amorphous HfO₂ surface bearing 6.7 OH groups per nm², reaction Hf(NMe2)4 → HfC8H24N4(H)* (in which the surface's O-H bond parts, with what it took from the surface in brackets; Hf(NMe2)4 = tetrakis(dimethylamido)hafnium) at a full inhibitor layer of iodoethane (bound by EtI → C2H5* + I*; 1.7 per nm²), 1.19 nm² cell, gas at 10 Pa by transition-state theory on optB88-vdW//r²SCAN+rVV10 (remark: not checked against measurements; crowded by its periodic images; from a constrained structure, not a true saddle; one patch of a glass that a learned potential made; other bonds change too; the product can fall back, so it assumes a further step that takes 1 s; with estimated vibrations) => log10 of the net turnover frequency in s⁻¹ at 150 °C, neglecting competing reactions 3.2, log10 of the net turnover frequency in s⁻¹ at 250 °C, neglecting competing reactions -1.4, log10 of the net turnover frequency in s⁻¹ at 350 °C, neglecting competing reactions -4.5
alpha-Al2O3 in R-3c, Cr on Al's site, in the growth that favours it most, with chemical potentials relative to the elements of 0 eV for Cr and -2.13 eV for Al by r²SCAN with HSE06 band edges (remark: not checked against measurements) => E_form at the VBM (q = +2) -2.56 eV, E_form at the VBM (q = +1) -1.70 eV, E_form at the VBM (q = 0) 0.27 eV, E_form at the VBM (q = -1) 6.65 eV, E_form at the VBM (q = -2) 14.50 eV, defect formation energy with EF halfway between the VBM and CBM 0.27 eV
electron-attachment-induced dissociation of gaseous SnS into S⁻ and a neutral tin atom by B2GP-PLYP-D3(BJ)//ωB97X-D3(BJ) (remark: not checked against measurements; an atom's spin-orbit lowering may be too small) => thermochemical onset at 0 K 2.87 eV
wurtzite-phase AlN (0001) layer between two grounded Ru (0001) contacts, 10 cation planes thick, hcp Ru strained to fit the film, abrupt single-domain model by PBEsol on r²SCAN+rVV10 geometries (remark: the same calculation in HSE06 missed its lab check; sensitive to the k-mesh) => Φn (P pointing away from the interface) 2.52 eV, φBn at the interface where P points from the film into the electrode 2.71 eV, hole SBH at the interface on the tail side of the polarization vector 1.71 eV, hole Schottky barrier height with polarization pointing toward the interface 1.52 eV
glassy InGaZnO₄, In atom (with a share of the trapped electrons; neighbours O at 2.09, 2.21, 2.28 and 2.36 Å; nearest metal Zn at 2.52 Å; 2.92 Å from the defect) at interstitial H (charge -1; as a hydroxyl; nearest metals Zn at 2.6 Å, Ga at 2.7 Å, In at 2.7 Å, Zn at 2.8 Å and Ga at 2.8 Å) by DFT-r2SCAN (remark: such values missed their lab check, which had only other elements; a learned potential made the glass; metals trap two of the electrons, and in HSE06 such forms are almost never as stable as charge +1) => C_Q(¹¹⁵In) -355 MHz, quadrupolar asymmetry parameter ηQ 0.36
cluster of 4 Ta atoms on the bare GaN(10-10) surface, lowest form found, unreacted with the surface by r²SCAN+rVV10 (remark: this method missed its lab check; rests on an intact structure that is metastable against reacting with the surface; the flat form isn't level) => average adatom–adatom binding energy per atom of the cluster, isolated-adatom reference (positive = attractive) 0.37 eV, dissociation energy for loss of one atom as an isolated adatom 1.24 eV, ΔE per atom relative to bulk metal 1.82 eV, cluster binding energy per atom with respect to atoms in vacuum (> 0 if bound) 6.49 eV, splitting energy into 2-atom + 2-atom adsorbed clusters 2.56 eV
Ru(0001)-p(2×2)-O (θ = 1/4, hcp sites), Ru atom (bonded to 10 C) of intact adsorbed Ru(EtCp)2, coverage 0.99 per nm² by r²SCAN ΔSCF on r²SCAN+rVV10 geometries (remark: not checked against measurements; less sure for a transition metal in a compound) => core-level Ru 3d5/2 binding-energy shift (relative to Ru bonded to 10 C in gaseous Ru(EtCp)2, after adding the adsorbate-free surface's work function) -0.13 eV, initial-state part of the Ru 3d5/2 shift (relative to Ru bonded to 10 C in gaseous Ru(EtCp)2, after adding the adsorbate-free surface's work function) 1.54 eV, final-state (screening) part of the Ru 3d5/2 shift (relative to Ru bonded to 10 C in gaseous Ru(EtCp)2, after adding the adsorbate-free surface's work function) -1.67 eV
gaseous Hf(EtCp), name: (ethylcyclopentadienyl)hafnium by binary-encounter-Bethe (BEB) theory on Hartree-Fock orbitals with an ωB97M-V threshold (remark: not checked against measurements; its ionization threshold is unsure; Hartree-Fock's electronic state may differ from DFT's) => maximum total electron-impact ionization cross section 21.8 Å², electron ionization (EI) cross-section peak energy 66 eV
adsorbate-free Ir (111) facet, N atom (bonded to 2 C and Ta; N-C 1.45 Å, N-Ta 2.08 Å) of intact adsorbed Ta(NMe2)5, coverage 0.98 per nm² by RPBE ΔSCF on r²SCAN+rVV10 geometries (remark: its lab check passed, but had no case like this; partly dissociated, with a bond stretched by over 18%; the hole is probably overscreened in this small cell; a charge-transfer final state, so the main line may lie higher) => N 1s binding energy (referenced to the Fermi level, calibrated to one measured line) 397.68 eV
gas-phase dissociative ionization e⁻ + SnMe3(O2CH) → SnMe3⁺ + O2CH + 2 e⁻ by B2GP-PLYP-D3(BJ)//ωB97X-D3(BJ) (remark: not checked against measurements) => thermochemical onset at 0 K 10.72 eV
the gas-phase dissociative electron attachment e⁻ + TiF3 → TiF2 + F⁻ by PBE0-D3(BJ)//ωB97X-D3(BJ) (remark: not checked against measurements) => thermochemical onset at 0 K 2.99 eV
otherwise bare In₂O₃(111) slab in the bixbyite structure carrying 0.6 adsorbed HF per nm², 1.78 nm² cell by r²SCAN+rVV10 => change in vacuum level on surface modification, aligned to the potential in the slab interior -0.13 eV